MVS predicts that TaWSi3C5 [P3m1, no. 156] has a density of states within about 0.2 eV of the Fermi level of 0.192 states/eV per atom.

PBEsol+SOC predicts that Ta7Ru [I4/mmm] has a density of states within about 0.2 eV of the Fermi level of 0.872 states/eV per atom.

DFT (PBEsol) gives ordered Cs0.5K0.5AlPb [P4mm, no. 99] (remark: doubtful: the k-mesh, or the interpolation on it, may be too coarse) a density of states within about 0.2 eV of the Fermi level of 0.155 states/eV per atom.

HSE06 hybrid DFT predicts that Mn3Co3Ni2 [Immm, no. 71] (under biaxial strain of +2% in the (100) plane) has a density of states within about 0.2 eV of the Fermi level of 0.472 states/eV per atom, a spin polarisation near the Fermi level of -50.19 % and a largest spin moment on one atom of 3.589 μB.

TM predicts that ZrNbCN [Pmma] (-0.5% biaxial strain in the (001) plane) has a density of states within about 0.2 eV of the Fermi level of 0.228 states/eV per atom, an energy relative to the unstrained cell of 1.213 meV/atom and a mean in-plane stress, positive in tension of -3.180 GPa.

BEEF-vdW predicts that Fe3Co2Al3 [R3m, no. 160] (at 6 GPa) has a density of states within about 0.2 eV of the Fermi level of 0.625 states/eV per atom, a spin polarisation near the Fermi level of 28.52 % and a largest spin moment on one atom of 2.406 μB.

DFT (PBEsol) gives MnPdN2 [I-42d, no. 122] a density of states within about 0.2 eV of the Fermi level of 0.748 states/eV per atom.

DFT (PBEsol) predicts that Ti5Pd [P4/mmm, no. 123] (uniaxial strain ∥ [001]: +0.8%) has a density of states within about 0.2 eV of the Fermi level of 1.247 states/eV per atom, an energy relative to the unstrained cell of 0.131 meV/atom and a uniaxial stress, positive in tension of 0.590 GPa.

HSE06 hybrid DFT gives ZrTa3Si3Ge [Pm, no. 6] a density of states within about 0.2 eV of the Fermi level of 0.379 states/eV per atom.

PBEsol+SOC predicts that HoSH [P-6m2] has a density of states within about 0.2 eV of the Fermi level of 1.244 states/eV per atom, a largest spin moment on one atom of 3.689 μB and a largest orbital moment on one atom, in size of 4.044 μB.

r2SCAN meta-GGA predicts that Co4Ga3Ge [R-3m, no. 166] has a density of states within about 0.2 eV of the Fermi level of 0.369 states/eV per atom, a spin polarisation near the Fermi level of 29.37 %, a shear modulus (Hill average) of 80.90 GPa, a Young's modulus (Hill average) of 212.3 GPa, an elastic constant C11 of 309.5 GPa and an elastic constant C12 of 137.4 GPa.

r2SCAN meta-GGA predicts that Co2PdSi2 [P3m1, no. 156] (with the lattice vectors of Co2NiSi2) has a density of states within about 0.2 eV of the Fermi level of 0.580 states/eV per atom, a spin polarisation near the Fermi level of -39.11 % and a largest spin moment on one atom of 2.075 μB.